Calculations on Sr3BaS4 (space group Cmmm) with GGA-PBEsol yield an aggregate shear-wave velocity VS of 2.849 km/s and a Debye temperature ΘD from the average sound velocity of 310.1 K.